the second intermediate in the cleavage of the Ti–O bond of the TiO₂ cluster model Ti(OH)F₂-OTi(OH)₃ by HF₂⁻ in aqueous solution (3 further explicit waters, etchant at 1 mol/L, a path on which the metal first binds the new group; at this point: with the bond whole and a new group other than water on the metal) was studied in B3LYP-D4/C-PCM, where its Ti–O_LG distance (LG: leaving group) equals 1.743 Å.